## one Xe atom on free-standing graphene with a six-atom hole (one ring) whose 6 rim atoms each carry one H, physisorbed
r2SCAN+rVV10 results
vertical distance from the central plane of the sheet: 2.83 Å
distance to the centre of the defect measured parallel to the sheet: 0.10 Å
net atomic charge of Xe from Bader analysis: 0.02 e
distance d(Xe–H) from the guest Xe to the sheet's closest H: 3.38 Å
maximum atomic displacement Δr_max within the membrane: 0.11 Å
net spin magnetic moment μs: 0.00 Bohr magnetons

## TiBr4 + SiH2Cl2 → Ti(SiHCl2)Br3 + HBr (silylation, gas phase)
PBE0-D3(BJ)//ωB97X-D3(BJ) results
remark: not checked against measurements
enthalpy of reaction at 298 K: 150.9 kJ mol⁻¹